DFT results

We ran ωB97M-V/C-PCM//B3LYP-D4 on H3O⁺-assisted hydrolysis of In(OH)F(H2O)–OIn(OH)2(H2O) (a cluster mimicking In2O3) at the In–O bond in water (reactants plus 3 explicit H2O, etchant conc. 1 M, hydrolysis route) (remark: this method missed its lab check; the metal has fewer neighbors than in many solids, so may react far more easily than its film; the metal may hold too few waters; ωB97M-V's barriers on metals are below measured ones; forms with a further bridge, which can be much lower, were left out) and found that its activation free energy at 25 °C (largest rise from the reactants or any earlier minimum) is 70.9 kJ/mol and its log10 of the Eyring rate constant per bond (s⁻¹) at 25 °C and 1 M etchant is 0.4. When the bond scission of adsorbed SiH3CH2CHCH2 that gives CH2CHCH2* and SiH3* on the Si-terminated (111) surface of NiSi2 is calculated with optB88-vdW//rev-vdW-DF2 (remark: not checked against measurements), the surface reaction energy ΔE, each adsorbate in its own cell is -0.42 eV. We ran PBEsol on the Ruddlesden-Popper phase Sr2TiO4 ((001)-oriented single-domain I4/mmm film, misfit strain u_m = -2%, parent RP axes ordered a ≤ b, 0 K, fixed-strain boundary conditions) (remark: the same calculation in r2SCAN+rVV10 missed its lab check) and found that its ⟨ε_s⟩ is 39.7, its out-of-plane static dielectric constant is 23.2, its static dielectric constant along a is 47.9, its static relative permittivity along the b axis is 47.9 and its c-axis static dielectric constant is 23.2. When substitutional Ti on the Al site at the Σ3 (111)[1-10] symmetric tilt grain boundary of CsCl-type NiAl (solute concentration at the boundary of 1 atom/0.57 nm²) is calculated with PBEsol (remark: not checked against measurements), the ΔE_seg for the lowest-energy segregation site, bulk NiAl substitutional reference (negative = attractive) is -0.30 eV. We ran r2SCAN + T-matrix and Boltzmann transport on the point defect Be_Al in α-Al2O3 in R-3c (q = -1, Be relaxed off-site, no electron–phonon scattering, defect density 1e20 cm⁻³, isotropic average) (remark: this method missed its lab check on dopants that give free carriers; the defect's scattering is probably a little low) and found that its lattice thermal conductivity at 300 K with defect scattering from force-constant changes only is 34.2 W/mK. When an O atom (in OH; bonded to H, and to Si of the surface) of reacted HCOOH (split into OH (on Si) and CHO (on Co and Si)) on adsorbate-free (111) surface of CoSi2 with Si/Co/Si as its top three atomic layers (coverage 0.91 × 10¹⁴ cm⁻²) is calculated with r2SCAN+rVV10 (remark: other products may be lower), the interatomic distance between bonded O and H atoms is 0.96 Å, the distance from adsorbate O to the bonded surface Si atom is 1.66 Å and the height z (z = 0 at the top heavy atom of the adsorbate-free surface) is 1.7 Å. We ran r2SCAN ΔSCF on r2SCAN+rVV10 geometries on a surface Co atom (bonded to 9 Co, and to N and Si of the adsorbate; 0.2 Å above the adsorbate-free surface's top heavy atom; one of 2 alike) beside reacted SiH(NMe2)3 (split into C6H18N3Si (on Co) and H (on Co)) on bare Co(0001) (coverage 1.19 per nm²) (remark: its lab check passed, but had no case like this; other products may be lower; about the mean of a spin-split line) and found that its ΔE_B(Co 2p3/2) relative to the substrate line is 0.00 eV, its Co 2p3/2 XPS shift due to initial-state effects, measured from the substrate's own peak is -0.10 eV and its screening component of the substrate-referenced cobalt 2p3/2 binding-energy shift is 0.10 eV. When the point defect P_i in W in Im-3m (P_PH3 = P_H2 = 1 bar, solid solution only, compounds not considered) is calculated with r2SCAN+rVV10 on rescaled r2SCAN geometries (remark: not checked against measurements), the common logarithm of the equilibrium P-to-host atom ratio in solid solution at 100 °C is -76.2, the common logarithm of the equilibrium P-to-host atom ratio in solid solution at 400 °C is -41.9 and the common logarithm of the equilibrium P-to-host atom ratio in solid solution at 800 °C is -25.9. When ordered Ca-for-Al substitution (1 per 8 Al sites) in AlN in P6_3mc (wurtzite structure, neutral Al7CaN8 cell of symmetry Cm, in tension along [0001], other stresses relaxed) is calculated with HSE06 on r2SCAN geometries (remark: the cell distorts with no load, and only one orientation of that was followed; on a coarse k-mesh that may miss the band edges), the E_g at the highest stress reached in r2SCAN (highest filled to lowest empty state, 0 if the impurity supplies carriers) is 1.56 eV. When a single Ir adatom on Si(111), with one F on each top Si atom is calculated with rev-vdW-DF2 (remark: the same calculation in r2SCAN+rVV10 missed its lab check on barriers; it lies within the top layers, so is no ordinary adatom; an idealized termination), the ΔE_hop, easy direction is 1.877 eV. We ran r2SCAN ΔSCF on the (V_O + N_O) complex in cuprite Cu2O (charge -1, atom: N with 4 Cu at 1.81 Å, part of the defect) (remark: such values missed their lab check) and found that its N 1s BE shift referenced to the nitrogen-on-oxygen defect with charge -1 is 0.10 eV, its initial-state N 1s binding-energy shift with respect to the N_O defect with charge -1 is 0.15 eV and its final-state relaxation contribution to the N 1s BE shift (reference: N on the O sublattice at charge -1) is -0.05 eV. We ran r2SCAN+rVV10 on Mg on V(100) in pseudomorphic registry (remark: this method missed its lab check on wetting; the slab's magnetism may be an artefact) and found that its ΔE_f (ML 1) per atom vs. unstrained bulk metal, negative for wetting is -0.57 eV, its layer 2 addition energy per atom, relative to the equilibrium bulk metal is 0.08 eV, its layer 3 addition energy per atom, relative to the equilibrium bulk metal is 0.06 eV, its difference in surface energy between the 1 ML-covered and clean substrate, film atoms referenced to the bulk metal is -1.04 J/m2, its E_b(1 ML) = (E_slab + N E_atom − E_ML/slab)/N is 2.39 eV and its ΔE_bury per atom (first ML beneath one substrate layer) is 1.48 eV. We ran rev-vdW-DF2 on r2SCAN+rVV10 geometries on a single Ti atom on unsupported monolayer hexagonal BN with one B vacancy at 4% equibiaxial tensile strain (remark: the same calculation in r2SCAN+rVV10 missed its lab check) and found that its binding energy at the most stable site, relative to the free atom (positive = bound) is 12.23 eV, its penetration transition-state energy vs. free atom is -11.58 eV, its energy at the most stable site relative to an adatom on the pristine sheet is -11.11 eV and its relative energy of the pass-through transition state (zero: adatom on pristine sheet) is -10.46 eV. We ran RPBE on the (301) TB in MnP-type NiSi (remark: not checked against measurements) and found that its interfacial work of separation is 3.24 J/m2. We ran r2SCAN+rVV10 on one Ne atom on free-standing monolayer 1H-WSe2 with two Se vacancies, one in each face and as close as they can be (remark: r2SCAN+rVV10 missed its lab check on the few such cases measured) and found that its physisorption energy E_phys (negative if exothermic) is -0.086 eV. We ran rev-vdW-DF2 on CO2/MoSi2(10-11) (hexagonal phase, Si termination) and found that its change in zero-point energy upon adsorption is 0.02 eV, its net charge of the adsorbed species by Bader analysis is -1.57 e, its adsorbate-induced work function change, one adsorbate per 1.07 nm² is 0.22 eV and its harmonic ν_max of the adsorbate is 1275 1/cm. When the reaction Ru(MeCp)* → Ru* + (MeCp)* on Ru(0001) is calculated with RPBE//rev-vdW-DF2 (remark: DFT didn't follow the whole path), the activation energy (E_a) relative to the adsorbed reactant state is 1.57 eV. When N(CH3)2 on γ-phase TiAl(110) with Al termination (periodic surface cell of 1.37 square nanometres) is calculated with rev-vdW-DF2 (remark: not checked against measurements), the Ē_f per adsorbate (θ = 0.7 nm⁻², zero of energy: CH4(g), NH3(g), H2(g)) is 0.91 eV, the Ē_f per adsorbate (θ = 1.5 nm⁻², zero of energy: CH4(g), NH3(g), H2(g)) is 0.93 eV, the Ē_f per adsorbate (θ = 2.2 nm⁻², zero of energy: CH4(g), NH3(g), H2(g)) is 0.99 eV, the Ē_f per adsorbate (θ = 2.9 nm⁻², zero of energy: CH4(g), NH3(g), H2(g)) is 1.03 eV, the Ē_f per adsorbate (θ = 3.7 nm⁻², zero of energy: CH4(g), NH3(g), H2(g)) is 1.11 eV and the Ē_f per adsorbate (θ = 4.4 nm⁻², zero of energy: CH4(g), NH3(g), H2(g)) is 1.19 eV. When SiN(CH3)2* + H* → HN(CH3)2* + Si* on the silicon-terminated (110) surface of Mo3Si is calculated with optB88-vdW//rev-vdW-DF2 (remark: not checked against measurements), the surface reaction energy ΔE, each adsorbate in its own cell is -0.36 eV. When layered hexagonal (held flat) AlN with Ga on 16.7% of the cation sites (stress-free, one quasi-random Al40Ga8N48 cell) is calculated with r2SCAN (remark: not checked against measurements), the energy relative to the wurtzite phase is 299.1 meV per formula unit. When a TiN(111)/t-ZrO2(100)/TiN(111) capacitor (P42/nmc film, Ti-terminated electrodes) under short-circuit boundary conditions (8 cation planes thick, clamped to the polar phase's lattice, pseudocubic indices, fourfold axis in the plane along the polar phase's long axis, rock-salt TiN strained to fit the film, abrupt single-domain model) is calculated with RPBE on r2SCAN+rVV10 geometries (remark: the same calculation in HSE06 missed its lab check; a band edge is near the Fermi level in r2SCAN+rVV10, so carriers may spill into the film), the mean of the top- and bottom-electrode barrier heights for electrons is 0.20 eV and the p-type SBH (average of both contacts) is 3.95 eV. When a Cl atom (bonded to Si) of intact adsorbed SiH2Cl2 on amorphous Si3N4 (NH2: 4.3 nm⁻², NH: 4.3 nm⁻²) (coverage 0.86 × 10¹⁴ cm⁻²) is calculated with r2SCAN ΔSCF on r2SCAN+rVV10 geometries (remark: not checked against measurements; one small patch, and a learned potential made the glass; the surface is metastable, as it has a lower form), the Cl 2p3/2 core-electron binding energy shift (ΔCEBE) relative to Cl bound to Si in an isolated SiH2Cl2 molecule is -2.70 eV, the Cl 2p3/2 initial-state shift vs. Si-bound Cl in SiH2Cl2(g) is -1.46 eV and the electronic relaxation part of the chlorine 2p3/2 XPS shift, referenced to Cl attached to Si in SiH2Cl2 vapour is -1.24 eV. When the aqueous cleavage of the Si-N bond of Si(OSi(OH)3)(OH)2-NHSiH3 (a cluster model of nitride with silica on it) by F⁻ (extra explicit waters: 3, etchant: 1 M, mechanism: associative) is calculated with PBE0-D3(BJ)/SMD//B3LYP-D4 (remark: this method missed its lab check; the change with temperature is unreliable; ωB97M-V's Si-N barriers are far below those from measured etch rates), the log10 of the Eyring rate constant per bond (s⁻¹) at 80 °C and 1 M etchant is 3.4. We ran LDA on the P21/c monoclinic phase of HfO2 with Sr dopants at 3.12% of cation sites and charge-neutralizing O vacancies at 1.56% of sites (in-plane lattice fixed to the polar phase's (001) plane at -3% biaxial strain, most stable orientation of this phase, one Hf31SrO63 special quasirandom structure) (remark: not checked against measurements) and found that its mean static dielectric constant at fixed strain is 16.7, its static κ normal to the film at fixed strain, long axis out-of-plane, 2-fold axis in-plane is 14.6, its mean electronic dielectric constant is 5.00, its smallest principal static relative permittivity, strain-clamped is 14.2, its middle eigenvalue of the static dielectric tensor at fixed strain is 17.4 and its maximum principal value of the clamped static dielectric tensor (constant strain) is 18.4. We ran CCSD(T)//ωB97X-D3(BJ) on the gas-phase dissociative ionization e⁻ + SiCpMe → SiCp⁺ + CH3 + 2 e⁻ (remark: not checked against measurements) and found that its E_th (thermochemical, 0 K) is 7.90 eV. When wurtzite Ga0.75Sc0.25N with Al on 33.3% of the cation sites (stress-free, one quasi-random Ga20Al16Sc12N48 cell, uniform polarization reversal through the layered hexagonal structure) is calculated with PBEsol (remark: the same calculation in r2SCAN+rVV10 missed its lab check; real films switch at far lower fields), the forward intrinsic coercive field (maximum-slope estimate from the switching path) is 20.4 MV/cm and the intrinsic coercive field from max. dE/dP along the path, backward switching is 20.1 MV/cm. When a free-standing 0.56 nm diameter [111] nanowire of Rh in Fm-3m (12 atoms per repeat) is calculated with r2SCAN (remark: a lower magnetic state may have been missed; magnetic here, unlike the bulk, perhaps spuriously; another spin state competes), the max. site magnetic moment is 1.53 μB, the lowest signed atom-resolved magnetic moment (positive along the largest moment) is 1.44 μB and the Σμ_i over all atoms in the 12-atom cell is 18.09 μB. When a Mo atom (bonded to 6 C) of intact adsorbed Mo(CO)6 on clean surface of InGaZnO4 in the amorphous phase (coverage 0.86 × 10¹⁴ cm⁻²) is calculated with HSE06 ΔSCF on r2SCAN+rVV10 geometries (remark: not checked against measurements; one small patch, and a learned potential made the glass; less sure for a transition metal in a compound), the core-level Mo 3d5/2 binding-energy shift (relative to Mo bonded to 6 C in gaseous hexacarbonylmolybdenum) is -0.11 eV. When CH2CCH2 adsorbed on θ-CuAl2(001) with Al termination is calculated with optB88-vdW//rev-vdW-DF2 (remark: the same calculation in rev-vdW-DF2 missed its lab check), the surface binding energy of the adsorbate, E_b (negative if bound) is -2.19 eV and the formation energy relative to CH4(g) and H2(g) is 2.45 eV. When ferromagnetic Ni(111) with one Ni atom at a depth of 2.0 Å replaced by Ga is calculated with r2SCAN+rVV10 on rescaled rev-vdW-DF2 geometries (remark: the same calculation in rev-vdW-DF2 missed its lab check on pure metals), the substitution energy of Ga for Ni (Ga referenced to gas-phase GaH3 minus 3/2 H2, Ni to ferromagnetic bulk Ni) is -2.55 eV and the segregation energy relative to the equivalent site 4.0 Å below the surface (negative if this site is favored) is -0.04 eV. We ran ωB97M-V//r2SCAN+rVV10 on the reaction Hf* + F* + HBr(g) → HfBr* + HF(g) at a top Hf atom (originally bonded to 6 F) on amorphous HfF4 (in-plane supercell area: 1.39 nm2) (remark: not checked against measurements; one site of one small amorphous model) and found that its reaction energy of the ligand's uptake is 0.17 eV. When a substitutional fluorine impurity (F_O) in an amorphous oxide of In and Ga in the atomic ratio 1:5 (E_F at the CBM, chemical potentials referenced to ½F2 and ½O2) is calculated with DD-PBE0 (remark: a learned potential made the glass; not checked against measurements), the formation energy spread (1σ) over sites at charge +1 is 0.47 eV.